Calculated properties

MnTi2Se4 (space group C2/m, monoclinic), uud state by AM05 -> highest spin moment of any atom 3.568 μ_B, ΔE vs. the calculation with initially parallel spins 24.65 meV per Mn atom
LiAlPb2O6 (space group P-31m, trigonal) by MACE-MPA-0 (machine-learned potential) -> Hill-averaged shear modulus GH 61.07 GPa, aggregate Young's modulus Y (VRH) 158.9 GPa, C11 243.7 GPa, C12 115.7 GPa, C13 64.10 GPa, C33 228.1 GPa
CaAgBi (space group P6_3mc, hexagonal) by DFT-PBEsol -> mean atomic volume 25.7 Å³/atom
Ba2TiRuO6 (space group P4/mmm, tetragonal), P4/mmm configuration, 33% heteroatomic pairs by PBEsol+DMFT -> largest paramagnetic-state d-shell local moment at long times 0.938 μ_B, largest unscreened (instantaneous) d-shell local moment 1.757 μ_B, mass enhancement m*/m 2.026
K2Ca2SbBi (space group P4mm, tetragonal) by CAM-B3LYP -> mean atomic volume 39.8 Å³/atom
ZrAuAg (space group I4mm, tetragonal) by TM -> mean atomic volume 18.4 Å³/atom
C26H8Cl2F14N2O4 (space group P-1) by SevenNet-l3i5+D3(BJ) (machine-learned potential) -> lowest optical phonon frequency at Γ (imaginary shown as negative) 34.30 1/cm
BaVI4 (space group P2/m, monoclinic), all spins aligned parallel by HSE06+D3(BJ) -> magnetic moment 0.50 μB per atom
MgCoSn (space group P4/nmm), on the lattice of MgCoGe by PET-OMat-S (machine-learned potential) -> bulk modulus B 151 GPa
In2GaAlP4 (space group P3m1, trigonal) by DFT-PBEsol -> calculated smallest direct gap 0.755 eV
Hg2MgSeTe2 (space group P3m1), on the lattice of Hg2CdSeTe2 by DFT-r2SCAN -> bulk modulus B 37 GPa
Ba2CoZnN (space group P4/mmm, tetragonal) by DFT-HSE06 -> electronic DOS in a window of about ±0.2 eV centered on the Fermi energy 0.466 states/eV per atom, Hill-averaged shear modulus GH 27.52 GPa, aggregate Young's modulus Y (VRH) 70.97 GPa, C11 92.80 GPa, C12 22.46 GPa, C13 18.98 GPa